Computed values

When RbCu$_{3}$Cl$_{4}$ (space group I222) is calculated with r2SCAN meta-GGA, the ε$_{∞}$ (r2SCAN) is 3.45.
When LiBaSb (space group P-6m2) is calculated with r2SCAN meta-GGA, the ε$_{∞}$ (r2SCAN) is 8.51.
When Na$_{2}$CdTiS$_{4}$ (space group I-4) is calculated with r2SCAN meta-GGA, the ε$_{∞}$ (r2SCAN) is 4.49.
When CaSnO3 (space group R3c) is calculated with r2SCAN meta-GGA, the ε$_{∞}$ (r2SCAN) is 3.90.
When NaIOF$_{2}$ (space group Cmcm) is calculated with r2SCAN meta-GGA, the ε$_{∞}$ (r2SCAN) is 3.29.
When BaPb$_{4}$S$_{5}$ (space group I4/m) is calculated with r2SCAN meta-GGA, the ε$_{∞}$ (r2SCAN) is 10.72.
We ran r2SCAN meta-GGA on RbKTa2O6 (space group R3m) and found that its ε$_{∞}$ (r2SCAN) is 4.85.
We ran r2SCAN meta-GGA on In$_{5}$Te$_{6}$Cl$_{3}$ (space group Pm) and found that its ε$_{∞}$ (r2SCAN) is 5.76.